First-principles data

Compound	Case	Functional	Remark	Equilibrium charge state for EF = E_VBM of a-InGaZnO₄ [e]	Most stable charge state when EF lies at the CBM of a-InGaZnO₄ [e]
V_GaH_3 near the interface of amorphous SiO₂ on amorphous InGaZnO₄	2.6 Å into the amorphous InGaZnO4 from interface 1	r²SCAN	one site in one model; shallow levels aren't counted; includes a wider rearrangement of the stack	2	0.00
Ga-site Al near the a-HfO₂/a-InGaZnO₄ interface	2.9 Å into the amorphous InGaZnO4 from interface 1	r²SCAN	one site in one model; shallow levels aren't counted	1	0.00
interstitial O near the interface of amorphous Al2O3 on amorphous InGaZnO4	1.5 Å into the amorphous InGaZnO4 from interface 2, bonded to 1 Al + 1 O at charge 0, bonded to 1 Al + 2 In at charge -2	HISS	one site in one model; shallow levels aren't counted; includes a wider rearrangement of the stack	0.00	-2